Computed values

Sb2Te3, recoiling Te atom, tetradymite structure, bonded to 6 Sb, 140-atom cell at 0 K, at r2SCAN+rVV10's lattice, kicked along [0.07 -1 0.93 0.13], 47° from pointing at a bonded neighbour, on a line that passes 1.9 Å from the Te atom 4.0 Å ahead, one trajectory after a recoil of 13.1 eV by PBEsol on r2SCAN geometries (remark: not checked against measurements) → energy stored in the relaxed damage 3.88 eV